First-principles data

## N adatom on a freestanding 1T-phase ZrSe2 monolayer
rev-vdW-DF2 results
remark: the same atoms are lower as another defect; not checked against measurements
binding energy of the free neutral atom to the sheet (positive if bound): 2.39 eV